InHf4S8 (F-43m), (100) surface by DFT (r2SCAN) -> specific surface energy 0.4 J m-2
SrTh2SiBiSb (P3m1) by r²SCAN+rVV10 -> magnetization M 0.0 μB/atom
tetragonal Cs₈(NO₂)(N₃)₇(211) surface (P4₂cm, No. 101) by DFT (r2SCAN) (remark: perhaps lowered by a distortion) -> specific surface energy 0.2 J m-2
WFeGe (F-43m), (100) surface, no spin by DFT (r2SCAN) (remark: may be polar) -> specific surface energy 3.2 J m-2
tetragonal BaZrP₂ (I4/mcm, No. 140) by DFT (r2SCAN) -> cell volume per atom 27 Å^3/atom
trigonal In₃AsSe₂ (P3m1, No. 156) by r²SCAN+rVV10 -> K0 34 GPa
CaPbLaOF5 (P3m1) by PBE0 -> calculated direct gap Eg^dir 6.32 eV, density 5.84 g/cc, energy above the convex hull of competing phases 66 meV per atom
tetragonal Sc₃SeS (P4/nmm, No. 129) by r²SCAN+D4 -> enthalpy of formation -1.5 eV per atom
Ba2H2Te (I4/mmm) by r²SCAN+rVV10, for its lowest face -> surface energy γ 0.49 J m-2, surface ionization energy 3.84 eV
calcite-type InBO₃ by DD-r²SCANH with spin-orbit coupling -> lowest direct band-to-band transition energy minus band gap in DD-r2SCANH 0.50 eV
trigonal Na₂Ag₃MgTe₄(022̄1) surface (P3̄m1, No. 164) by DFT (r2SCAN) -> E_vac − EF 5.1 eV
orthorhombic ZnInGa₂As₃Te (Pmn2₁, No. 31) by r²SCAN+rVV10 -> energy above the convex hull of competing phases 43 meV per atom, E_coh 3.16 eV per atom
tetragonal BaSrCaH₄Br₂ (P4/nmm, No. 129) by DFT (r2SCAN) -> modulus of elasticity in shear 21 GPa, Young modulus 52 GPa
monoclinic CdSb₂O₆ (P2, No. 3) by r²SCAN+rVV10 -> density 6.86 g/cc, energy above the convex hull of competing phases 47 meV per atom, E_coh 4.23 eV per atom
monoclinic Ti₃TaOs₅Ge(110) surface (P2₁/m, No. 11) by DFT (r2SCAN) -> specific surface energy 2.8 J m-2
LaNiPb3 (Cmmm) by DFT (r2SCAN) -> enthalpy of formation -0.3 eV per atom
trigonal Hf₁₁Mn₂Os₈Ir₃ (P3̄m1, No. 164) by DFT (r2SCAN) -> K0 225 GPa
tetragonal Th₂SnO₅ (P4/nmm, No. 129) by DFT (r2SCAN) -> magnetization M 0.0 μB/atom
GaAlTeO6 (P42nm) by hybrid DFT (HSE06) -> calculated band gap 3.7 eV
cubic YSc₃S₆ (Ia3̄, No. 206), magnesium incorporated on the scandium sublattice by r²SCAN, against HSE06's band edges -> depth of the donor charge transition level from the CBM 2.00 eV, dopant acceptor level above the VBM 0.57 eV, trap depth of the deepest defect level, relative to the nearest band edge 0.57 eV
cubic Cs₆Ga₁₃Ge₁₃As₈(311) surface (F4̄3m, No. 216) by DFT (r2SCAN) -> specific surface energy 0.5 J m-2
BaCu2Si (P63/mmc) by DFT (r2SCAN) -> cell volume per atom 21 Å^3/atom
Na2TiGeO5 (P4/nmm) by DFT (r2SCAN) -> modulus of elasticity in shear 48 GPa, Young modulus 124 GPa
orthorhombic Ti₃Sn₇O₂₀ (Cmmm, No. 65) by hybrid DFT (HSE06) -> calculated direct gap Eg^dir 3.70 eV, calculated fundamental gap including spin–orbit effects 3.70 eV
KY3Te4 (R-3m) by r²SCAN+rVV10 -> enthalpy of formation -1.6 eV per atom
cubic NaCu₃O₄ (Pm3̄n, No. 223) by r²SCAN+U+rVV10 -> density 5.84 g/cc, total DOS at the Fermi energy 0.147 per eV per atom
orthorhombic NaSrCaSiO₄F (Fmmm, No. 69) by hybrid DFT (HSE06) -> calculated direct gap Eg^dir 6.84 eV
triclinic CuIn₅Al₄F₃₀ (P1̄, No. 2) by r²SCAN+rVV10 -> K0 41 GPa
monoclinic Nd₇ThRu₈O₂₄ (Pm, No. 6), metal: Mg by DFT (r2SCAN) -> onset voltage of reduction relative to magnesium 2.08 V, theoretical Mg capacity of the first reduction plateau 115 mAh/g
triclinic Ba₅Hf₂S₁₁ (P1̄, No. 2) by DFT (r2SCAN) -> cell volume per atom 28 Å^3/atom
Y2ScTiGe2 (Cmcm), interstitial N by DFT (r2SCAN) -> binding energy (BE) of one additional N atom 3.96 eV, volume occupied by a single inserted N atom 1.7 Å³, change in total magnetization of the cell upon insertion of one N atom -1.5 Bohr magnetons
trigonal RbScHf₂Se₆ (P3̄1m, No. 162) by DFT (r2SCAN) -> cell volume per atom 32 Å^3/atom